DFT results

Calculations on SrP₂TeO₈ (space group P2₁/c) with r2SCAN shifted to the HSE06 gap yield a refractive index at long wavelengths of 1.78, an electronic permittivity of 3.17, a refractive index at 589 nm of 1.81, a birefringence at long wavelengths of 0.103, a birefringence at 589 nm of 0.111 and a Abbe number of 44.
With DFT (r2SCAN), we obtain for ScTi₂ (space group Pmmn) a calculated band gap of 0.0 eV.
Calculations on NiPt8 (space group I4/mmm) with hybrid DFT (HSE06) yield a calculated band gap of 0.0 eV.
With DFT (r2SCAN), we obtain for TmPt₂Si (space group Pnma) a volume of 17 Å³ per atom.
With DFT (r2SCAN), we obtain for SrY₂F₈ (space group C2) an electron mass (along b) of 1.7 m_e, an electron mass (at 2° from a) of 2.2 m_e and an electron mass (at 2° from the normal to the ab plane) of 9.0 m_e.
With r2SCAN+rVV10, we obtain for C14H8Ag2N8 (space group P-1) an elastic constant (C44) of 23.6 GPa, an elastic constant (C55) of 4.4 GPa, an elastic constant (C66) of 5.6 GPa, an elastic constant (C14) of 2.6 GPa, an elastic constant (C15) of 0.1 GPa and an elastic constant (C16) of -3.9 GPa.
With DFT (r2SCAN), we obtain for Yb2NCl3 (space group P-1) an other spins edge below the valence band top of 0.25 eV and an other spins edge above the conduction band bottom of 2.10 eV.
With hybrid DFT (HSE06), we obtain for CaPtGeSi (space group Cmcm) a calculated band gap of 0.0 eV.